Calculated properties

GGA-PBE predicts that ordered Hf₀.₅Zr₀.₅O₂ (#65) (under uniaxial strain of +1% in the [001] direction) has a lowest zone-centre optic mode frequency (negative when imaginary) of 103.6 cm^-1, a ⟨ε_∞⟩ of 4.884 and a directionally averaged long-wavelength refractive index of 2.210.
PET-OMat-S (machine-learned potential) gives CoCuNi₂ (#160) a lowest zone-centre optic mode frequency (negative when imaginary) of 94.07 cm^-1.